compound & space group & functional & formation energy [eV per atom] & experimental value \\
\hline
KNa$_{2}$Li$_{2}$Bi$_{4}$ & I4/mmm, #139 & r2SCAN+rVV10 & -0.43 & - \\
Mg3Ga4S9 & P-3m1 & r2SCAN+rVV10 & -1.16 & - \\
CaNi$_{2}$ & P6/mmm, #191 & r2SCAN meta-GGA & -0.01 & - \\
ThCoH4 & P21/m & r2SCAN meta-GGA & -0.43 & - \\
LiSbTe$_{2}$ & R$\bar{3}$m, #166 & r2SCAN meta-GGA & -0.50 & - \\
ZnBe$_{3}$Te$_{4}$ & I$\bar{4}$2m, #121 & r2SCAN meta-GGA & -0.48 & - \\
ordered YIn$_{0.5}$Al$_{1.5}$ & P6$_{3}$/mmc, #194 & r2SCAN meta-GGA & -0.53 & - \\
CdSnTeO6 & P312 & HSE06 hybrid DFT & -1.26 & - \\
KHg$_{2}$ & P6/mmm, #191 & r2SCAN+rVV10 & -0.27 & KHg2 (Imma): formation enthalpy = -20 kcal/mol (298 K) \\
Zn$_{3}$TeO$_{6}$ (zinc orthotellurate) & R3, #146 & HSE06 hybrid DFT & -1.32 & - \\
K$_{5}$P$_{3}$S$_{8}$ & P1, #1 & HSE06+D3 & -1.02 & - \\
Sc$_{4}$CS$_{2}$ & Cmmm, #65 & r2SCAN meta-GGA & -1.48 & - \\
KCu$_{3}$Te$_{3}$ & Pm$\bar{3}$n, #223 & r2SCAN meta-GGA & -0.35 & - \\
CaSnBi$_{2}$ & P4/mmm, #123 & r2SCAN meta-GGA & -0.37 & - \\
Lu3In3SiF22 & Fm-3m & r2SCAN meta-GGA & -3.54 & - \\
NaTlSe & F$\bar{4}$3m, #216 & r2SCAN meta-GGA & -0.66 & - \\
Ge3Ir2Te3 & R-3 & r2SCAN+rVV10 & -0.36 & - \\
rocksalt tin telluride & - & vdW-DF-cx & -0.28 & formation enthalpy = -60.67 kJ/mol \\
Ca$_{2}$Pt$_{3}$Zn & R$\bar{3}$m, #166 & r2SCAN meta-GGA & -0.99 & - \\
Zn(HCO$_{2}$)$_{2}$ & P2$_{1}$/c, #14 & r2SCAN meta-GGA & -1.06 & - \\
KBiO$_{2}$ & C2/c, #15 & r2SCAN+rVV10 & -1.54 & - \\
Nb$_{2}$N$_{3}$ & C2/c, #15 & r2SCAN meta-GGA & -1.04 & - \\
beta-lithium sulfate & P2$_{1}$/c, #14 & r2SCAN meta-GGA & -2.04 & formation enthalpy = -343.33 kcal/mol (β) \\
NaMo$_{6}$Te$_{8}$ & R$\bar{3}$, #148 & r2SCAN meta-GGA & -0.39 & - \\